Simulation summary

Crystal & System & Method & Remark & Mean O 1s ΔBE (initial state, same atoms, defective minus defect-free) [eV] \\
\hline
amorphous InGaZnO4 generated with a cooling rate of 270 K/ps & 12 O atoms (those within 4 Å of the defect) at an O vacancy (charge 0; the missing O was bonded to 1 Ga and 2 Zn; nearest metals Ga at 1.5 Å, Zn at 1.7 Å, Zn at 1.9 Å, Ga at 2.7 Å and Ga at 2.7 Å) & r2SCAN & not checked against measurements; a learned potential made the glass; includes a lasting rearrangement of the glass & 0.13 \\